At the r2SCAN molecular dynamics level, one impact of a neutral 50 eV Ar atom on pristine monoclinic HfO₂(1̄11) (incident at 75° from the normal, on a line that passes 1.67 Å from Hf 0.9 Å below the top and 1.94 Å from O 0.4 Å below the top, slab at 0 K, depths below the host's highest atom, negative above it) (remark: one trajectory, not a mean) shows a distance from the projectile to its nearest atom (at 133.2 fs) of 4.31 Å. At the r2SCAN molecular dynamics level, one impact of a neutral 15 eV He atom on clean W(100) (incident along the normal, on a line that passes 1.18 Å from W at the top and 1.37 Å from W 1.5 Å below the top, slab at 0 K, depths below the host's highest atom, negative above it) (remark: one trajectory, not a mean) shows a distance from the projectile to its nearest atom (at 436.4 fs) of 1.69 Å. According to r2SCAN molecular dynamics, one impact of a neutral 50 eV Ar atom on Mo(110)(2×1)-O at half-monolayer coverage, threefold-hollow sites (incident along the normal, on a line that passes 0.97 Å from Mo 0.1 Å below the top and 1.70 Å from Mo at the top, slab at 0 K, depths below the host's highest atom, negative above it) (remark: one trajectory, not a mean) has a distance from the projectile to its nearest atom (at 0.8 fs) of 3.75 Å, a distance from the projectile to its nearest atom (at 5 fs) of 3.28 Å, a distance from the projectile to its nearest atom (at 9.2 fs) of 2.88 Å, a distance from the projectile to its nearest atom (at 13.4 fs) of 2.33 Å, a distance from the projectile to its nearest atom (at 17.8 fs) of 1.78 Å and a distance from the projectile to its nearest atom (at 21.8 fs) of 1.49 Å. At the r2SCAN molecular dynamics level, one impact of a neutral 25 eV Kr atom on Si(100)-(2×1), with one H on each dimer atom (incident along the normal, aimed at a point 0.1 Å from the highest Si atom, on a line that passes 0.58 Å from H 1.4 Å above the top and 0.10 Å from Si at the top, slab at 0 K, depths below the host's highest atom, negative above it) (remark: one trajectory, not a mean) shows a distance from the projectile to its nearest atom (at 1.3 fs) of 3.11 Å, a distance from the projectile to its nearest atom (at 9.8 fs) of 2.50 Å, a distance from the projectile to its nearest atom (at 18.5 fs) of 2.04 Å, a distance from the projectile to its nearest atom (at 26.9 fs) of 2.20 Å, a distance from the projectile to its nearest atom (at 36.6 fs) of 2.06 Å and a distance from the projectile to its nearest atom (at 46.7 fs) of 1.83 Å. According to r2SCAN molecular dynamics, one impact of a neutral 50 eV Ar atom on α-quartz SiO₂(0001) (9.7 geminal silanols per nm²) with 6.3 OH per nm² replaced by Cl (incident along the normal, aimed at a point 0.1 Å from the highest Si atom, on a line that passes 1.97 Å from Cl 2.7 Å above the top and 1.32 Å from H 1.7 Å above the top, slab at 0 K, depths below the host's highest atom, negative above it) (remark: one trajectory, not a mean) has a distance from the projectile to its nearest atom (at 493.9 fs) of 4.05 Å. According to r2SCAN molecular dynamics, one impact of a neutral 15 eV Ar atom on reconstructed clean β-Si₃N₄(0001) (incident along the normal, aimed at a point 0.1 Å from the highest atom, which is N, on a line that passes 0.10 Å from N at the top and 1.47 Å from Si 0.6 Å below the top, slab at 0 K, depths below the host's highest atom, negative above it) (remark: one trajectory, not a mean) has a distance from the projectile to its nearest atom (at 1.3 fs) of 3.39 Å, a distance from the projectile to its nearest atom (at 8.9 fs) of 2.75 Å, a distance from the projectile to its nearest atom (at 16.8 fs) of 2.14 Å, a distance from the projectile to its nearest atom (at 25.9 fs) of 1.82 Å, a distance from the projectile to its nearest atom (at 50.4 fs) of 2.37 Å and a distance from the projectile to its nearest atom (at 92.4 fs) of 2.30 Å. According to r2SCAN molecular dynamics, one impact of a neutral 35 eV Ar atom on bare a-InGaZnO₄ (incident along the normal, on a line that passes 0.86 Å from O 2.0 Å below the top and 1.02 Å from Zn 2.0 Å below the top, slab at 0 K, depths below the host's highest atom, negative above it) (remark: one trajectory, not a mean; a learned potential made the glass) has a distance from the projectile to its nearest atom (at 1 fs) of 3.85 Å, a distance from the projectile to its nearest atom (at 6 fs) of 3.22 Å, a distance from the projectile to its nearest atom (at 11 fs) of 2.60 Å, a distance from the projectile to its nearest atom (at 16.1 fs) of 2.03 Å, a distance from the projectile to its nearest atom (at 21.7 fs) of 1.57 Å and a distance from the projectile to its nearest atom (at 24.7 fs) of 1.48 Å.